Q: What does r2SCAN+rVV10 give for tricarbonyl(trimethylenemethane)ruthenium adsorbed on a full inhibitor layer of acetylacetone (enol) (bound by Hacac + OH* → C5H7O2* + H2O; 3.1 per nm²), less one molecule per cell, on amorphous Ta$_{2}$O$_{5}$ surface with an OH density of 4.7 nm⁻² (1.27 nm² cell) (remark: one patch of a glass that a learned potential made; the slab has a lower form)?
A: The shortest distance from the molecule's O to the surface's H is 2.20 Å, the height of the precursor's Ru above the undisturbed layer's top heavy atom is -1.0 Å and the net Bader charge of the adsorbed molecule is -0.01 e.

Q: What does r2SCAN+rVV10 give for tricarbonyl(cycloheptatriene)molybdenum adsorbed on a-MoO$_{3}$ surface (4.1 OH nm⁻²) representing the native oxide of molybdenum (1.46 nm² cell) (remark: an electron probably moves on adsorption; one patch of a glass that a learned potential made)?
A: The shortest distance from the molecule's O to the surface's H is 1.89 Å, the elongation of the molecule's most stretched Mo-C bond on adsorption is 4 % and the net Bader charge of the adsorbed molecule is 0.16 e.

Q: What does r2SCAN+rVV10 give for MoO2Cl2 adsorbed on a full inhibitor layer of (3-aminopropyl)triethoxysilane (bound by APTES + H* → SiC7H18NO2* + C2H6O; 1.4 per nm²), less one molecule per cell, on amorphous SiO$_{2}$ surface with an OH density of 4.1 nm⁻² (1.45 nm² cell) (remark: one patch of a glass that a learned potential made; the slab has a lower form)?
A: The shortest distance from the molecule's O to the surface's H is 1.65 Å, the shortest distance from the molecule's Mo to the surface's O is 2.49 Å, the shortest distance from the molecule's Mo to an inhibitor's N is 2.29 Å, the height of the precursor's Mo above the undisturbed layer's top heavy atom is -2.3 Å and the net Bader charge of the adsorbed molecule is -0.18 e.

Task: estimate the r2SCAN+rVV10 result for MoO2Cl2 adsorbed on a full inhibitor layer of bis(dimethylamino)dimethylsilane (bound by SiMe2(NMe2)2 + H* → SiC4H12N* + C2H7N; 2.0 per nm²), less one molecule per cell, on amorphous TiO2 with 4.1 OH per nm² (1.46 nm² cell) (remark: one patch of a glass that a learned potential made).
Answer: shortest distance from the molecule's O to the surface's H 1.89 Å, shortest distance from the molecule's Cl to the surface's Ti 2.57 Å, shortest distance from the molecule's Mo to the surface's O 2.02 Å, height of the precursor's Mo above the undisturbed layer's top heavy atom -0.9 Å and net Bader charge of the adsorbed molecule -0.12 e

Task: estimate the r2SCAN+rVV10 result for Mo(CO)6 adsorbed on a full inhibitor layer of pivalic acid (bound by tBuCOOH + NH2* → C5H9O2* + NH3; 3.4 per nm²), less one molecule per cell, on amorphous Si3N4 with 4.3 NH2 and 4.3 NH per nm² (1.16 nm² cell) (remark: one patch of a glass that a learned potential made; the slab has a lower form).
Answer: shortest distance from the molecule's O to the surface's H 2.38 Å, height of the precursor's Mo above the undisturbed layer's top heavy atom 0.9 Å and net Bader charge of the adsorbed molecule -0.03 e

Q: What does r2SCAN+rVV10 give for tricarbonyl(2,3-dimethylbutadiene)ruthenium adsorbed on AlN(0001), with NH2 on three in four of the top Al atoms and NH3 on the rest (1.00 nm² cell) (remark: the polar slab has an unscreened field)?
A: The shortest distance from the molecule's O to the surface's H is 2.50 Å and the net Bader charge of the adsorbed molecule is -0.03 e.

Q: What does r2SCAN+rVV10 give for Mo(CO)6 adsorbed on NH-covered TiN(111) with one group on every site that the next nitrogen layer would occupy (0.93 nm² cell)?
A: The shortest distance from the molecule's O to the surface's H is 2.45 Å and the net Bader charge of the adsorbed molecule is -0.13 e.

Q: What does r2SCAN+rVV10 give for tricarbonyl(trimethylenemethane)ruthenium adsorbed on a full inhibitor layer of acetylacetone (enol) (bound by Hacac + OH* → C5H7O2* + H2O; 3.6 per nm²), less one molecule per cell, on amorphous Al2O3 with 7.2 OH per nm² (1.11 nm² cell) (remark: one patch of a glass that a learned potential made; the slab has a lower form)?
A: The shortest distance from the molecule's O to the surface's H is 2.26 Å, the height of the precursor's Ru above the undisturbed layer's top heavy atom is 1.2 Å and the net Bader charge of the adsorbed molecule is -0.01 e.

Q: What does r2SCAN+rVV10 give for MoO2Br2 adsorbed on a-WO$_{3}$ surface (4.1 OH nm⁻²) representing the native oxide of tungsten (1.46 nm² cell) (remark: one patch of a glass that a learned potential made)?
A: The shortest distance from the molecule's O to the surface's H is 1.87 Å and the net Bader charge of the adsorbed molecule is 0.04 e.

Q: What does r2SCAN+rVV10 give for dicarbonyl(cyclopentadienyl)cobalt adsorbed on model native oxide of Cu: Cu$_{2}$O(100), bridging OH coverage 5.6 per nm² (1.43 nm² cell)?
A: The shortest distance from the molecule's O to the surface's H is 2.29 Å and the net Bader charge of the adsorbed molecule is 0.02 e.

Q: What does r2SCAN+rVV10 give for methoxo(methyl)bis(methylcyclopentadienyl)hafnium adsorbed on a full inhibitor layer of bis(dimethylamino)dimethylsilane (bound by SiMe2(NMe2)2 + H* → SiC4H12N* + C2H7N; 1.7 per nm²), less one molecule per cell, on amorphous HfO$_{2}$ surface with an OH density of 6.7 nm⁻² (1.19 nm² cell) (remark: one patch of a glass that a learned potential made)?
A: The shortest distance from the molecule's O to the surface's H is 1.77 Å, the height of the precursor's Hf above the undisturbed layer's top heavy atom is -1.1 Å and the net Bader charge of the adsorbed molecule is 0.01 e.

Task: estimate the r2SCAN+rVV10 result for H2O adsorbed on a full inhibitor layer of (dimethylamino)trimethylsilane (bound by SiMe3(NMe2) → SiC5H14N* + ½ H2; 2.0 per nm²) on bare (110) face of tungsten (1.48 nm² cell).
Answer: shortest distance from the molecule's O to the surface's H 2.36 Å and net Bader charge of the adsorbed molecule -0.05 e